Simulation summary

Cu6PNbS8 (P-4m2)
functional: DFT-r2SCAN
remark: doubtful
average electron effective mass: 1.94 mₑ

CsLaS2 (R-3m)
functional: TASK
average electron effective mass: 0.73 mₑ

Zn2PtO4 (Cmmm)
functional: DFT-PBEsol
average electron effective mass: 0.28 mₑ

GaSbSe (Cm)
functional: TM
average electron effective mass: 0.58 mₑ

AgBiSiSe4 (P1)
functional: vdW-DF2
average electron effective mass: 0.59 mₑ

Sr4Zr3TiO12 (P4/mmm), pressure: 2 GPa
functional: TPSS
average electron effective mass: 0.72 mₑ

2H-strontium nickelate, +3% axial strain in the [1-100] direction
functional: DFT-PBEsol
remark: doubtful
average electron effective mass: 1.31 mₑ

Ti4Te3SeH4I4 (R3m)
functional: SCAN+rVV10
average electron effective mass: 0.94 mₑ

CaBiSe2Br (C2/m)
functional: DFT-PBEsol
average electron effective mass: 0.27 mₑ

Cd2Mg5S4Se3 (R3m)
functional: DFT-PBEsol
average electron effective mass: 0.21 mₑ

C2N4O4Se3 (C2/c), fixed C2N4O4S3 cell
functional: rVV10
remark: doubtful
average electron effective mass: 1.74 mₑ

magnesium metastannate (MgSnO3) (P4mm)
functional: DFT-PBEsol
average electron effective mass: 0.21 mₑ